Calculated properties

Q: What does rVV10 give for Sn3SiC2 (space group P3m1) (+1.2% biaxial strain in the (0001) plane)?
A: The electronic density of states near the Fermi level (within about 0.2 eV) is 0.296 states/eV per atom, the strain energy per atom is 3.525 meV per atom and the mean biaxial stress (tension positive) is 2.260 GPa.